DFT results

At the r²SCAN+rVV10 level, CdIn2GeAs4 [#121] shows a quadrupole coupling size (As) of 93.7 MHz and a highest NQR line (As) of 49.2 MHz.

According to DFT-HSE06, BiNi2Te3 [#12] has a theoretical band gap of 0.00 eV.

At the DFT-r2SCAN level, Y2ScCBi [#123] shows an electrons per atom (filled shells, Y 4d) of 2.1, an electrons per atom (filled shells, Sc 3d) of 1.8, a band centre from the Fermi level (filled shells, Sc 3d) of -2.10 eV, an electrons per atom (filled shells, C 2p) of 3.4, a band centre from the Fermi level (filled shells, C 2p) of -2.77 eV and an electrons per atom (filled shells, Bi 6s) of 1.6.

According to DFT-r2SCAN, LaMgCu4Al2 [#166] has an interband ε2 (0.5 eV) of 77, an interband ε2 (0.75 eV) of 43, an interband ε2 (1 eV) of 30, an interband ε2 (1.25 eV) of 21, an interband ε2 (1.5 eV) of 14 and an interband ε2 (2 eV) of 12.

According to r²SCAN+rVV10 shifted to the HSE06 gap, TlPb2PuCl8 [#47] has a refractive index at 589 nm (along a) of 1.93, a refractive index at 589 nm (along b) of 1.95 and a refractive index at 589 nm (along c) of 1.95.

At the DFT-r2SCAN level, Ni2ZnGa [#123] shows a states at the Fermi level of 0.65 per eV per atom.

According to DFT-r2SCAN, BaPd2GaAl2 [Cmcm] has a states at the Fermi level of 0.43 per eV per atom.

According to DFT-r2SCAN, ScZn11Ge [#12] has a colour CIELAB (L*) of 87, a colour CIELAB (a*) of 0.00, a colour CIELAB (b*) of -1 and a colour CIELAB (C*) of 1.

According to DFT-r2SCAN, La2PdAuGe2 [#187] has an electrons per atom (filled shells, La 5d) of 1.9, a band centre from the Fermi level (filled shells, La 5d) of -2.26 eV, an electrons per atom (filled shells, La 4f) of 0.2, a band centre from the Fermi level (filled shells, La 4f) of -1.46 eV, an electrons per atom (filled shells, Pd 4d) of 9.2 and a band centre from the Fermi level (filled shells, Pd 4d) of -3.12 eV.

According to DFT-HSE06, CsAmPS4 [#11] has a theoretical least direct gap of 1.46 eV.

At the DFT-r2SCAN level, Ba2AgZn4Ga3 [#115] shows an electrons per atom (filled shells, Ga 4s) of 1.6, a band centre from the Fermi level (filled shells, Ga 4s) of -5.98 eV, an electrons per atom (filled shells, Ga 4p) of 3.3 and a band centre from the Fermi level (filled shells, Ga 4p) of -2.02 eV.

At the DFT-r2SCAN level, Ni2PtSi2 [#127] shows a states at the Fermi level per eV per atom of its element (Ni 3d) of 0.14, a states at the Fermi level per eV per atom of its element (Pt 5d) of 0.10 and a states at the Fermi level per eV per atom of its element (Si 3p) of 0.11.

According to DFT-r2SCAN, Sr2Si5N8 [#31] has an electron density of states mass of 2.0 m_e, an effective density of conduction states at 300 K of 6.9e+19 per cm³, a distance to the next conduction band of 0.00 eV, a hole mass of 1.8 m_e, a hole density of states mass of 3.0 m_e and an effective density of valence states at 300 K of 1.3e+20 per cm³.

At the DFT-r2SCAN level, Li5Ca9(BO3)7F2 [#1] shows an energy of formation of -3.03 eV/atom.

At the DFT-r2SCAN level, SrMgAuZn2 [#44] shows a shear modulus of 20.9 GPa, a Young's modulus of 55.7 GPa, a Poisson ratio of 0.33, a density of 6.65 g/cm³, a hydrostatic bulk modulus of 54.4 GPa and a universal anisotropy index of 0.60.

According to DFT-r2SCAN, EuIrGeH [P4/nmm] has a states at Fermi level with spin-orbit coupling of 0.90 per eV per atom.